According to DD-r2SCAN, the (V_N + C_Si) complex in beta-Si3N4 (on the N site with 3 Si neighbours at a mean 1.73 Å, net spin 0 μB at charge +3 and 1 μB at charge +2) (remark: one charge is never the lowest (negative U); such values missed their lab check) has a relaxation energy (charge +3, from the geometry of charge +2) of 2.01 eV, a Huang Rhys factor (charge +3, from the geometry of charge +2) of 63, an effective phonon energy (charge +3, along the +3/+2 configuration coordinate) of 30 meV, a relaxation energy (charge +2, from the geometry of charge +3) of 1.96 eV, a Huang Rhys factor (charge +2, from the geometry of charge +3) of 48 and an effective phonon energy (charge +2, along the +3/+2 configuration coordinate) of 38 meV.
According to HISS, Sr on Hf's site next to interstitial Li in monoclinic HfO2 (P21/c) (net spin 1 μB at charge +2 and 0 μB at charge +1) (remark: such values missed their lab check) has a relaxation energy (charge +2, from the geometry of charge +1) of 1.35 eV, a Huang Rhys factor (charge +2, from the geometry of charge +1) of 41, an effective phonon energy (charge +2, along the +2/+1 configuration coordinate) of 29 meV, a relaxation energy (charge +1, from the geometry of charge +2) of 1.50 eV, a Huang Rhys factor (charge +1, from the geometry of charge +2) of 44 and an effective phonon energy (charge +1, along the +2/+1 configuration coordinate) of 30 meV.
According to DD-r2SCAN, the (V_Ga + Mg_Ga) complex in alpha-GaN (net spin 3 μB at charge -1 and 2 μB at charge -2) (remark: the spin is unsure; the pair isn't bound at some charges; such values missed their lab check) has a relaxation energy (charge -1, from the geometry of charge -2) of 0.52 eV, a Huang Rhys factor (charge -1, from the geometry of charge -2) of 12, an effective phonon energy (charge -1, along the -1/-2 configuration coordinate) of 35 meV, a relaxation energy (charge -2, from the geometry of charge -1) of 0.61 eV, a Huang Rhys factor (charge -2, from the geometry of charge -1) of 14 and an effective phonon energy (charge -2, along the -1/-2 configuration coordinate) of 37 meV.
At the HSE06 hybrid DFT level, B on N's site in h-BN (P63/mmc) (net spin 0 μB at charge 0 and 1 μB at charge -1) (remark: such values missed their lab check) shows a relaxation energy (charge 0, from the geometry of charge -1) of 0.40 eV, a Huang Rhys factor (charge 0, from the geometry of charge -1) of 6.7, an effective phonon energy (charge 0, along the 0/-1 configuration coordinate) of 47 meV, a relaxation energy (charge -1, from the geometry of charge 0) of 0.37 eV, a Huang Rhys factor (charge -1, from the geometry of charge 0) of 6.4 and an effective phonon energy (charge -1, along the 0/-1 configuration coordinate) of 43 meV.
At the HSE06 hybrid DFT level, the (Pt_Si + B_Si) complex in diamond cubic Si (net spin 1 μB at charge 0 and 0 μB at charge -1) (remark: such values missed their lab check) shows a relaxation energy (charge 0, from the geometry of charge -1) of 0.09 eV, a Huang Rhys factor (charge 0, from the geometry of charge -1) of 3.9, an effective phonon energy (charge 0, along the 0/-1 configuration coordinate) of 23 meV, a relaxation energy (charge -1, from the geometry of charge 0) of 0.10 eV, a Huang Rhys factor (charge -1, from the geometry of charge 0) of 4.0 and an effective phonon energy (charge -1, along the 0/-1 configuration coordinate) of 24 meV.
According to DD-r2SCAN, an As_i center in zinc-blende GaAs (F-43m, No. 216) (net spin 0 μB at charge +1 and 1 μB at charge 0, in a metastable form at charge 0) (remark: from an extrapolated curve; such values missed their lab check) has a relaxation energy (charge 0, from the geometry of charge +1) of 0.59 eV.
At the DD-r2SCAN level, Ta on Ti's site in rutile TiO2 (P42/mnm) (net spin 0 μB at charge +1 and 1 μB at charge 0) (remark: depends on the cell's size; such values missed their lab check) shows a relaxation energy (charge +1, from the geometry of charge 0) of 0.79 eV, a Huang Rhys factor (charge +1, from the geometry of charge 0) of 15, an effective phonon energy (charge +1, along the +1/0 configuration coordinate) of 45 meV, a relaxation energy (charge 0, from the geometry of charge +1) of 0.42 eV, a Huang Rhys factor (charge 0, from the geometry of charge +1) of 7.0 and an effective phonon energy (charge 0, along the +1/0 configuration coordinate) of 37 meV.
According to r2SCAN meta-GGA, the (V_Si + Al_Si) complex in 4H-SiC (on the hexagonal site of Si and the quasi-cubic site of Si, net spin 2 μB at charge -1 and 3 μB at charge -2) (remark: the same atoms are lower as another defect; the spin is unsure; may be a broken-symmetry spin state; the pair isn't bound at some charges; such values missed their lab check) has a relaxation energy (charge -1, from the geometry of charge -2) of 0.21 eV, a Huang Rhys factor (charge -1, from the geometry of charge -2) of 3.0, an effective phonon energy (charge -1, along the -1/-2 configuration coordinate) of 55 meV, a relaxation energy (charge -2, from the geometry of charge -1) of 0.22 eV, a Huang Rhys factor (charge -2, from the geometry of charge -1) of 3.0 and an effective phonon energy (charge -2, along the -1/-2 configuration coordinate) of 56 meV.
According to HSE06 hybrid DFT, the (V_N + Hf_Al) complex in wurtzite AlN (net spin 1 μB at charge +1 and 2 μB at charge 0) (remark: such values missed their lab check) has a relaxation energy (charge +1, from the geometry of charge 0) of 0.73 eV, a Huang Rhys factor (charge +1, from the geometry of charge 0) of 14, an effective phonon energy (charge +1, along the +1/0 configuration coordinate) of 45 meV, a relaxation energy (charge 0, from the geometry of charge +1) of 0.73 eV, a Huang Rhys factor (charge 0, from the geometry of charge +1) of 13 and an effective phonon energy (charge 0, along the +1/0 configuration coordinate) of 45 meV.
At the HSE06 hybrid DFT level, the (Sn_Ga + N_O) complex in InGaZnO4 (P2/m, No. 10) (with its cations ordered, on the O site with 2 Ga + 2 Zn neighbours at a mean 2.03 Å, net spin 1 μB at charge +1 and 0 μB at charge 0, in a metastable form at charge 0) (remark: such values missed their lab check) shows a relaxation energy (charge +1, from the geometry of charge 0) of 0.96 eV, a Huang Rhys factor (charge +1, from the geometry of charge 0) of 32, an effective phonon energy (charge +1, along the +1/0 configuration coordinate) of 24 meV, a relaxation energy (charge 0, from the geometry of charge +1) of 1.15 eV, a Huang Rhys factor (charge 0, from the geometry of charge +1) of 34 and an effective phonon energy (charge 0, along the +1/0 configuration coordinate) of 29 meV.